{"compound": "LaZn₁₁Ge", "space_group": "C2/m", "method": "DFT-r2SCAN", "germanium 4s occupation number per atom": 1.7, "occupied Ge 4s band center relative to the Fermi level [eV]": -8.95, "germanium 4p occupation number per atom": 3.8, "occupied Ge 4p band center relative to the Fermi level [eV]": -3.89}
{"compound": "Ca₂RhIr₃Ga₄", "space_group": "P-4m2", "method": "DFT-r2SCAN", "gallium 4p occupation number per atom": 2.2, "occupied Ga 4p band center relative to the Fermi level [eV]": -3.35}
{"compound": "Sc₆RuIn₅", "space_group": "Cmmm", "method": "DFT-r2SCAN", "scandium 3d occupation number per atom": 1.9, "occupied Sc 3d band center relative to the Fermi level [eV]": -1.90, "ruthenium 4d occupation number per atom": 7.4, "occupied Ru 4d band center relative to the Fermi level [eV]": -2.27, "indium 5s occupation number per atom": 1.2, "occupied In 5s band center relative to the Fermi level [eV]": -6.27}
{"compound": "AgFe(SeO₃)₂", "space_group": "Pna2₁", "method": "r²SCAN+U", "oxygen 2p occupation number per atom": 5.0, "band center ε_2p − E_VBM of occupied O states [eV]": -3.36}
{"compound": "La₂NiGaSi₂", "space_group": "Imm2", "method": "DFT-r2SCAN", "lanthanum 5d occupation number per atom": 2.2, "occupied La 5d band center relative to the Fermi level [eV]": -2.26, "lanthanum 4f occupation number per atom": 0.2, "occupied La 4f band center relative to the Fermi level [eV]": -1.51, "nickel 3d occupation number per atom": 8.9, "occupied Ni 3d band center relative to the Fermi level [eV]": -1.77}
{"compound": "AsPO₄", "space_group": "Pnma", "method": "r²SCAN+rVV10", "oxygen 2p occupation number per atom": 5.0, "band center ε_2p − E_VBM of occupied O states [eV]": -3.02}
{"compound": "Mg2Co5NiB2", "space_group": "P4/mbm", "method": "DFT-r2SCAN", "cobalt 3d occupation number per atom": 7.9, "occupied Co 3d band center relative to the Fermi level [eV]": -2.07, "nickel 3d occupation number per atom": 8.8, "occupied Ni 3d band center relative to the Fermi level [eV]": -2.27, "boron 2p occupation number per atom": 2.9, "occupied B 2p band center relative to the Fermi level [eV]": -4.28}
{"compound": "Nb₅Si₃", "space_group": "I4/mcm", "method": "DFT-r2SCAN", "niobium 4d occupation number per atom": 4.3, "occupied Nb 4d band center relative to the Fermi level [eV]": -2.61, "silicon 3p occupation number per atom": 2.8, "occupied Si 3p band center relative to the Fermi level [eV]": -3.88}
{"compound": "MgMoF₅", "space_group": "P2₁/c", "method": "r²SCAN+U", "molybdenum 4d occupation number per atom": 3.8, "band center ε_4d − E_VBM of occupied Mo states [eV]": -2.57, "fluorine 2p occupation number per atom": 5.7, "band center ε_2p − E_VBM of occupied F states [eV]": -4.53}
{"compound": "Gd₆OsO₁₂", "space_group": "R-3", "method": "DFT-r2SCAN", "oxygen 2p occupation number per atom": 4.9, "band center ε_2p − E_VBM of occupied O states [eV]": -2.87}
{"compound": "C₂₀H₁₆F₂Ge", "space_group": "Cc", "method": "r²SCAN+rVV10", "germanium 4s occupation number per atom": 1.0, "band center ε_4s − E_VBM of occupied Ge states [eV]": -8.56, "germanium 4p occupation number per atom": 1.9, "band center ε_4p − E_VBM of occupied Ge states [eV]": -2.71, "carbon 2p occupation number per atom": 2.9, "band center ε_2p − E_VBM of occupied C states [eV]": -3.77}
{"compound": "C₂₄H₁₈N₁₀O₁₀", "space_group": "P-1", "method": "r²SCAN+rVV10", "carbon 2p occupation number per atom": 2.6, "band center ε_2p − E_VBM of occupied C states [eV]": -5.08, "hydrogen 1s occupation number per atom": 0.6, "band center ε_1s − E_VBM of occupied H states [eV]": -6.21, "oxygen 2p occupation number per atom": 4.4, "band center ε_2p − E_VBM of occupied O states [eV]": -3.57}
{"compound": "ZrSe2Br2", "space_group": "P-1", "method": "r²SCAN+rVV10", "zirconium 4d occupation number per atom": 2.7, "selenium 4p occupation number per atom": 4.2, "band center ε_4p − E_VBM of occupied Se states [eV]": -2.76, "bromine 4p occupation number per atom": 5.3, "band center ε_4p − E_VBM of occupied Br states [eV]": -2.79}
{"compound": "Ti₆AlSn", "space_group": "P-6m2", "method": "DFT-r2SCAN", "tin 5p occupation number per atom": 3.3, "occupied Sn 5p band center relative to the Fermi level [eV]": -3.30}
{"compound": "AgHgF₄", "space_group": "I4/mcm", "method": "DFT-r2SCAN", "silver 4d occupation number per atom": 9.3, "band center ε_4d − E_VBM of occupied Ag states [eV]": -2.28, "mercury 5d occupation number per atom": 9.9, "band center ε_5d − E_VBM of occupied Hg states [eV]": -4.15, "fluorine 2p occupation number per atom": 5.7, "band center ε_2p − E_VBM of occupied F states [eV]": -3.16}
{"compound": "Yb₂BeSi₂O₇", "space_group": "P-42₁m", "method": "DFT-r2SCAN", "oxygen 2p occupation number per atom": 4.8, "band center ε_2p − E_VBM of occupied O states [eV]": -7.74}